{"formula": "NiHfSi", "sg": "R-3m, No. 166", "xc": "MACE-MPA-0 (machine-learned potential)", "remark": "without LO-TO splitting", "highest optical phonon frequency at Γ [1/cm]": 307}
{"formula": "Zr2Nb5C3", "sg": "R-3m", "xc": "DFT (PBEsol)", "near-Fermi-level density of states (DOS, window half-width ≈ 0.4 eV) [states/eV per atom]": 0.780}
{"formula": "Pd4Pt5Ru", "sg": "P4/mmm, No. 123", "xc": "DFT (PBEsol)", "formation energy [eV per atom]": -0.03}
{"formula": "Pt3RhSr2Si4", "sg": "P-4m2, No. 115", "case": "neutral interstitial Pt (Pt(i)), 30-site supercell", "xc": "DFT (r2SCAN)", "remark": "doubtful: the result may have an error that comes from the set-up or the analysis", "maximum displacement of a host atom from its unrelaxed position [Å]": 1.897}
{"formula": "GaCu2Zr", "sg": "P6_3/mmc, No. 194", "case": "Hf substitutional on Zr (Hf(Zr)), substituted fraction x = 1/8", "xc": "SevenNet-l3i5 (machine-learned potential)", "energy of substitution [eV]": 0.17}
{"formula": "Al6Cu2AgNi", "sg": "Cm, No. 8", "case": "neutral Al vacancy (V(Al)) (site 5 of 6), relative to the pure elements, supercell of 30 atoms", "xc": "DFT (r2SCAN)", "E_f [eV]": 0.80}
{"formula": "SnPO3F", "sg": "P21/c", "case": "sheet, 2 layers", "xc": "DFT-LDA", "ionization potential (IP) [eV]": 6.76}
{"formula": "W2C", "sg": "P-31m", "case": "Mg substituting for W, 1 in 18", "xc": "rev-vdW-DF2", "remark": "doubtful: it includes the strain energy of another functional's geometry", "energy of substitution [eV]": 0.13}
{"formula": "PtRh2Mg6", "sg": "P-3m1, No. 164", "case": "Zn substitutional on Pt (Zn(Pt)), substituted fraction x = 1/4", "xc": "HSE12", "near-Fermi-level density of states (DOS, window half-width ≈ 0.4 eV) [states/eV per atom]": 0.286}
{"formula": "CrWB", "sg": "Immm, No. 71", "case": "(100) slab, 7.6-Å-thick slab", "xc": "DFT (r2SCAN)", "E_vac − EF [eV]": 4.54}
{"formula": "CoCuK2H6", "sg": "P-3m1, No. 164", "case": "(11-20) slab, 11.1-Å-thick slab", "xc": "HLE17", "ionization potential (IP) [eV]": 4.51}
{"formula": "Cs2AgPbCl6", "sg": "I4/m", "xc": "hybrid DFT (HSE06)", "near-Fermi-level density of states (DOS, window half-width ≈ 0.4 eV) [states/eV per atom]": 0.147}
{"formula": "Pt3Ba2", "sg": "Cmce, No. 64", "case": "(110) slab, 9.7-Å-thick slab", "xc": "BEEF-vdW", "E_vac − EF [eV]": 3.11}
{"formula": "CoRu2Mo", "sg": "P-6m2, No. 187", "case": "(11-20) slab, 6.7-Å-thick slab", "xc": "r2SCAN+rVV10", "calculated E_gap [eV]": 0.00}
{"formula": "AlPt2", "sg": "Pnma, No. 62", "case": "Mn substitutional on Pt (Mn(Pt)) (site 1 of 2), substituted fraction x = 1/16", "xc": "DFT (PBEsol)", "energy of substitution [eV]": 0.59}
{"formula": "Cu2Pd6Ge", "sg": "P-62m, No. 189", "case": "(10-10) slab, 18.8-Å-thick slab", "xc": "hybrid DFT (HSE06)", "remark": "doubtful: it includes the strain energy of another functional's geometry", "surface energy [J/m^2]": 1.27}